Simulation summary

formula & system & theory & remark & result \\
\hline
amorphous indium-gallium oxide (1:2 In:Ga) & Ga atom (neighbours O at 1.81, 1.84, 1.85 and 1.89 Å; nearest metal Ga at 2.91 Å), defect-free, quenched sample 4 & LAK ΔSCF on r²SCAN geometries & not checked against measurements; a learned potential made the glass & XPS chemical shift ΔE_b of the Ga 2p level relative to its mean in the defect-free film -0.26 eV \\
fluorinated (111) facet of bixbyite Y2O3 carrying 3.1 F per square nanometre & reaction Y* + F* + CH3OH(g) → Y(OCH3)* + HF(g) at a top Y atom (originally bonded to 3 O and 3 F), 1.94 nm² cell & r²SCAN+rVV10 & not checked against measurements & reaction energy of ligand uptake 0.56 eV \\
initially bare Ir(100), after adsorbing 6.8 O per nm² & reaction 1/2 O2(g) → O(surface), 1.18 nm² cell & RPBE//r²SCAN+rVV10 & r2SCAN+rVV10 missed its lab check & mean differential reaction energy over the range from zero to this coverage -1.66 eV; coverage-averaged reaction energy, 3.4 nm⁻² → this coverage -1.65 eV \\
β-Si3N4(10-10) after adsorption of 4.5 chlorine atoms per nm² on the clean surface & 1.32 nm² cell & r²SCAN+rVV10 & a rebuilt layer, which a real surface needn't reach & conduction band minimum of the slab's upper half relative to vacuum -5.55 eV \\
AlN & Tc-for-Al substitution, charge +2, spin 1, about C3v symmetry, nucleus: N with 1 Tc at 1.94 Å and 3 Al at 1.96 Å, 1.94 Å from the atom with the most spin & HSE & - & isotropic hyperfine parameter A_iso of ¹⁴N -0.95 MHz; nitrogen-14 anisotropic hyperfine parameter (A∥ − a)/2 -1.87 MHz; quadrupolar coupling constant C_Q for nitrogen-14 1.50 MHz; EFG asymmetry parameter η 0.00; site spin magnetisation (Voronoi-cell integration) 0.105 electrons; integrated p spin density inside the atomic PAW sphere 0.055 electrons \\
otherwise H-saturated 3C-SiC(001)-2×1 slab & reaction C2H4(g) → C2H4* (addition to dangling bonds; one C atom bonds to the bare site) at a bare Si atom, a neighbouring Si bears H, 1.52 nm² cell & r²SCAN+rVV10 & this method missed its lab check on barriers & E_a from the adsorbed state 0.03 eV; apparent activation energy (TS relative to the separated reactants) -0.17 eV; E_a,rev 0.71 eV; overall activation energy, largest rise from any state to a later one 0.03 eV \\
Si & complex of Ga on a lattice site and Ga on a lattice site, net spin 1 μB at charge -1 and 0 μB at charge -2 & HSE & the pair isn't bound at some charges; such energies were too low in their lab check & vertical excitation energy from the defect level to the CBM, initial charge state -2 0.43 eV; E_em for hole capture at q = -2 (vertical, if radiative) 0.71 eV \\
ligand-loss step Al(N(CH3)2)Cl_ads → AlCl_ads + N(CH3)2_ads on the Al/Ru-terminated RuAl(110) slab & - & harmonic transition-state theory on rev-vdW-DF2 & this method missed its lab check on barriers & log10 of the rate constant of the forward reaction in s⁻¹ at 200 °C 7.6; log10 of the rate constant of the forward reaction in s⁻¹ at 300 °C 8.4; log10 of the rate constant of the forward reaction in s⁻¹ at 400 °C 9.0; log10 of the reverse rate constant in s⁻¹ at 300 °C, per site at unit coverages 10.5 \\
rocksalt PbS & As interstitial & HSE & - & closest arsenic–sulfur distance, charge state +1 2.48 Å; closest arsenic–sulfur distance, charge state -1 2.19 Å \\
CuI adsorbed on Al/Cu-terminated θ-CuAl2 (101) slab & - & detailed balance with unit sticking on r²SCAN+rVV10//rev-vdW-DF2 & the same calculation in rev-vdW-DF2 missed its lab check on binding energies & log10 k_des (s⁻¹) at 200 °C -24.3; log10 k_des (s⁻¹) at 300 °C -17.3; log10 k_des (s⁻¹) at 400 °C -12.5 \\
wurtzite ZnS doped with 4.17% Mg on the cation sites & stress-free, one quasi-random Zn46Mg2S48 cell & r²SCAN+rVV10 & - & theoretical density 4.077 g/cm3; ω_eff,⊥ of the polar phonons (⊥ c) 284 cm-1; effective polar optical phonon frequency parallel to the c axis 280 cm-1 \\
monoclinic O2Zr & Ir-for-Zr substitution, charge 0, spin 1/2, about C1 symmetry, nucleus: Zr with 7 O at 2.06 to 2.32 Å, 3.36 Å from the atom with the most spin & HSE & hardly checked against measurements for such a metal; the isotropic part lacks core polarization & Zr-91 spin-dipolar hyperfine constant A_dip (A∥ = A_iso + 2A_dip) -1.04 MHz \\